HSE06 run on missing Si atom close to the Si3N4/Si(001) heterointerface, 5.4 Å deep on the Si side of interface 1, 4 Si bonds at the site (remark: one site in one model) finished: net spin moment of the cell at charge -2 = 0.00 μB, shortest distance between Si atoms on opposite sides of the vacancy, charge state -2 = 2.70 angstrom
HSE06 run on an O vacancy with added H near the interface of Al-doped HfO2/SiO2 on Si(001), 0.5 Å into the amorphous SiO2 from interface 2, the first interface of SiO2 with HfO2 (remark: one site in one model; the passivant doesn't stay bonded at the defect) finished: net spin moment of the cell at charge -1 = 0.00 μB, nearest-neighbour distance of the H atom (H–Al), q = -1 = 1.804 angstrom, net atomic charge on the H atom from IAO population analysis, charge state -1 = -0.30 e
HSE06 run on Si vacancy with added 4 H near the interface of SiO2 on the polar faces of 4H-SiC, 0.7 Å deep in 4H-SiC, interface 1, Si-face (0001) 4H-SiC/SiO2 (remark: one site in one model) finished: net spin moment of the cell at charge 0 = 0.00 μB
HSE06 run on oxygen vacancy near the interface between Al2O3 and Ga-terminated GaAs(001), 0.1 Å into the amorphous Al2O3 from interface 2, the lower cation-terminated (001) face of GaAs against Al2O3, at a site bonded to 1 Al + 2 Ga (remark: one site in one model) finished: net spin moment of the cell at charge +1 = 1 μB, smallest Al-Ga spacing across the vacancy for defect charge +1 = 3.17 angstrom, maximum Hirshfeld spin moment on a single atom (Ga), charge state +1 = 0.27 μB